crystal, space group, system, functional, remark, result
PbGe3, No. 115, "neutral point defect V_Ge (next to 2 Ge and 2 Pb), 32-atom simulation cell", PBEsol, -, N(E) within ~0.4 eV of EF 0.311 states/eV per atom
Sc3PtNi2, No. 123, "point defect Lu_Sc (8-fold site), site fraction 1/12", r2SCAN+rVV10, -, N(E) within ~0.4 eV of EF 0.610 states/eV per atom
CuSbSe, No. 31, -, PET-MAD-S 1.6 (machine-learned potential), -, E_f -0.08 eV per atom
Sn2MnTe4, No. 12, "(1 0 0) facet, film thickness 13.5 Å", PBEsol, -, surface energy σ 0.33 J m⁻²
As2Se3, No. 12, "point defect Ti_As (3-fold site), site fraction 1/12", r2SCAN, doubtful: it includes the strain energy of another functional's geometry, energy of substitution -2.30 eV
Sr3RhIn3Sn2, No. 189, -, HSE06, -, computed VBM–CBM gap 0.00 eV
SrMgPd2, No. 166, "(11-20) facet, film thickness 9.0 Å", vdW-DF-C09, -, electron work function 3.12 eV
Ca2NiTe4O10Cl2, No. 2, "point defect Bi_Te (4-fold site), site fraction 1/8", r2SCAN, -, net spin magnetization integrated over the cell 3 μB; maximum spin magnetic moment on a single atom 1.625 μB